{"formula": "SiH(SiH3)2-H + HF (Si-H cleavage in water, Si cluster model)", "case": "explicit solvation by 3 further H2O, 1 mol dm⁻³ etchant, by an associative mechanism", "xc": "DLPNO-CCSD(T)/CBS//B3LYP-D4 plus ωB97M-V/SMD solvation", "remark": "this method missed its lab check", "Gibbs energy barrier at 25 °C (largest rise from the reactants or any minimum reached first) [kJ/mol]": 101.8, "log10 of the Eyring rate per bond in s⁻¹ (25 °C, 1 mol/L of etchant)": -5.0}
{"formula": "the aqueous oxidation of the Si-Si bond of Si(OH)3-SiH3 (a cluster model of silicon) by H2O2", "case": "4 further explicit waters, etchant at 1 mol/L, multistep oxidation", "xc": "ωB97M-V/SMD//B3LYP-D4", "remark": "this method missed its lab check", "Gibbs energy barrier at 25 °C (largest rise from the reactants or any minimum reached first) [kJ/mol]": 95.8, "log10 of the Eyring rate per bond in s⁻¹ (25 °C, 1 mol/L of etchant)": -4.0, "log10 of the second-order Eyring rate constant per bond in L mol⁻¹ s⁻¹ (25 °C, dilute limit)": -4.0}
{"formula": "Si-H bond cleavage in Si(OSiH3)3-H (cluster model of Si native oxide) by aqueous OH⁻", "case": "explicit solvation by 3 further H2O, 1 mol dm⁻³ etchant, by an associative mechanism", "xc": "LC-ωPBE-D3(BJ)/SMD//B3LYP-D4", "remark": "this method missed its lab check", "Gibbs energy barrier at 25 °C (largest rise from the reactants or any minimum reached first) [kJ/mol]": 51.9, "log10 of the Eyring rate per bond in s⁻¹ (25 °C, 1 mol/L of etchant)": 3.7}
{"formula": "Si-O hydrolysis step in acidic wet etching of SiO2 (modeled by the Si(OH)2F-OSiH3 cluster) with aqueous H3O⁺", "case": "explicit solvation by 3 further H2O, 1 mol dm⁻³ etchant, by an associative mechanism", "xc": "ωB97M-V/SMD//B3LYP-D4", "remark": "this method missed its lab check; probably too high, as the hydronium must stay beside the bond", "Gibbs energy barrier at 25 °C (largest rise from the reactants or any minimum reached first) [kJ/mol]": 85.7, "log10 of the Eyring rate per bond in s⁻¹ (25 °C, 1 mol/L of etchant)": -2.2, "log10 of the second-order Eyring rate constant per bond in L mol⁻¹ s⁻¹ (25 °C, dilute limit)": -2.2}
{"formula": "the aqueous cleavage of the Si-C bond of SiF3-CH3 (a cluster model of a low-k organosilicate) by F⁻", "case": "4 further explicit waters, etchant at 1 mol/L, an alternative to the lowest path found, associative path", "xc": "DLPNO-CCSD(T)/CBS//B3LYP-D4 plus ωB97M-V/SMD solvation", "remark": "this method missed its lab check; a structure keeps a stray imaginary mode", "Gibbs energy barrier at 25 °C (largest rise from the reactants or any minimum reached first) [kJ/mol]": 145.1}
{"formula": "splitting of the silicon model compound SiF3-SiH3 at the Si-Si bond by the F⁻ anion in water", "case": "explicit solvation by 3 further H2O, 1 mol dm⁻³ etchant, by an associative mechanism", "xc": "PBE0-D3(BJ)/SMD//B3LYP-D4", "remark": "this method missed its lab check", "Gibbs energy barrier at 25 °C (largest rise from the reactants or any minimum reached first) [kJ/mol]": 77.1, "log10 of the Eyring rate per bond in s⁻¹ (25 °C, 1 mol/L of etchant)": -0.7}
{"formula": "wet-etch step in which aqueous F⁻ breaks the Si-O bond of the SiO2 cluster model Si(OSiH3)2(OH)-OSiH3", "case": "explicit solvation by 3 further H2O, 1 mol dm⁻³ etchant, by an associative mechanism", "xc": "ωB97M-V/SMD//B3LYP-D4", "remark": "this method missed its lab check", "Gibbs energy barrier at 25 °C (largest rise from the reactants or any minimum reached first) [kJ/mol]": 73.8, "log10 of the Eyring rate per bond in s⁻¹ (25 °C, 1 mol/L of etchant)": -0.1, "log10 of the second-order Eyring rate constant per bond in L mol⁻¹ s⁻¹ (25 °C, dilute limit)": -0.1}
{"formula": "the aqueous cleavage of the Ge-O bond of GeCl3-OGeH3 (a cluster model of GeO2) by OH⁻", "case": "3 further explicit waters, etchant at 1 mol/L, associative path", "xc": "r2SCAN-D4/SMD//B3LYP-D4", "remark": "this method missed its lab check", "Gibbs energy barrier at 25 °C (largest rise from the reactants or any minimum reached first) [kJ/mol]": 44.5, "log10 of the Eyring rate per bond in s⁻¹ (25 °C, 1 mol/L of etchant)": 5.0}
{"formula": "breaking of the Si-Ge bond in a cluster model of SiGe, Si(SiH3)2(OH)-GeH3, on reaction with OH⁻ in the aqueous phase", "case": "3 extra explicit H2O, [etchant] = 1 M, direct route, no adduct", "xc": "LC-ωPBE-D3(BJ)/SMD//B3LYP-D4", "remark": "this method missed its lab check; ωB97M-V's barriers for Ge and SiGe are far above those from measured etch rates", "Gibbs energy barrier at 25 °C (largest rise from the reactants or any minimum reached first) [kJ/mol]": 61.3, "log10 of the Eyring rate per bond in s⁻¹ (25 °C, 1 mol/L of etchant)": 2.1}
{"formula": "HF2⁻ attack on cluster-modeled low-k organosilicate (Si(OSiH3)2(OH)-CH3) in water with Si-C bond rupture", "case": "1 M etchant, 3 more waters treated explicitly, associative channel, distinct from the lowest-lying path found", "xc": "ωB97M-V/SMD//B3LYP-D4", "remark": "this method missed its lab check", "Gibbs energy barrier at 25 °C (largest rise from the reactants or any minimum reached first) [kJ/mol]": 162.5}
{"formula": "acid-mediated (H3O⁺) hydrolytic rupture of the Si–O bond in the oxidized-SiGe model compound SiF3-OGe(OH)3 in water", "case": "explicit solvation by 3 further H2O, 1 mol dm⁻³ etchant, by an associative mechanism", "xc": "ωB97M-V/SMD//B3LYP-D4", "remark": "this method missed its lab check; probably too high, as the hydronium must stay beside the bond", "Gibbs energy barrier at 25 °C (largest rise from the reactants or any minimum reached first) [kJ/mol]": 57.9, "log10 of the Eyring rate per bond in s⁻¹ (25 °C, 1 mol/L of etchant)": 2.7, "log10 of the second-order Eyring rate constant per bond in L mol⁻¹ s⁻¹ (25 °C, dilute limit)": 2.7}
{"formula": "H3PO4-induced rupture of the Zn–O bond of Zn(OH)(H2O)2–OSn(OH)3 in aqueous medium (cluster representing an oxide of In, Ga, Zn or Sn, like IGZO or ITO)", "case": "1 M etchant, 3 more waters treated explicitly, bond from the metal to the incoming group forms first", "xc": "PBE0-D3(BJ)/SMD//B3LYP-D4", "remark": "this method missed its lab check; the metal has fewer neighbors than in many solids, so may react far more easily than its film; the metal may hold too few waters; ωB97M-V's barriers on metals are below measured ones; forms with a further bridge, which can be much lower, were left out", "Gibbs energy barrier at 25 °C (largest rise from the reactants or any minimum reached first) [kJ/mol]": 14.9, "log10 of the Eyring rate per bond in s⁻¹ (25 °C, 1 mol/L of etchant)": 10.2}